amorphous SiO2 with 4.1 OH/nm², band of the scissor of CH2 bonded to two C (mixed with the antisymmetric deformation of CH3 bonded to C; one mode per cell) at the reacting site after the step O-H* + O-Si(nPr)Cl2* → (O)2Si(nPr)Cl* + HCl (earlier: Si(nPr)Cl3 binds at O-H and loses Cl as HCl), A_cell = 1.5 nm² | r²SCAN+rVV10 (remark: such values missed their lab check in r2SCAN+rVV10; one small patch, and a learned potential made the glass; the product may have lower forms) | harmonic wavenumber: 1479 cm-1